Computed values

unimolecular rate theory on PBE0-D3(BJ) run on gaseous WBr4, 10 Pa in N2 diluent (100 Pa) (remark: the same calculation in ωB97M-V missed its lab check on main-group rates) finished: lg(k_upper / s⁻¹) at 100 °C, one-step unimolecular decomposition, sum over channels = -26.8, lg(k_upper / s⁻¹) at 200 °C, one-step unimolecular decomposition, sum over channels = -17.9, lg(k_upper / s⁻¹) at 300 °C, one-step unimolecular decomposition, sum over channels = -12.3, lg(k_upper / s⁻¹) at 400 °C, one-step unimolecular decomposition, sum over channels = -8.6, temperature for an upper-limit total one-step unimolecular decomposition rate of 0.01 s⁻¹ = 715 °C
harmonic transition-state theory on r²SCAN+rVV10//rev-vdW-DF2 run on the reaction CH3CCCCH* → CH2CCCCH* + H* on Mo(110) (remark: the same calculation in rev-vdW-DF2 missed its lab check on barriers) finished: log10 of the forward rate constant in s⁻¹ at 200 °C = 7.3, log10 of the forward rate constant in s⁻¹ at 300 °C = 8.3, log10 of the forward rate constant in s⁻¹ at 400 °C = 9.0, 300 °C reverse rate constant per site at unit coverages, log10(k/s⁻¹) = 7.4, reactive sticking coefficient at 300 °C (log10) = 0.0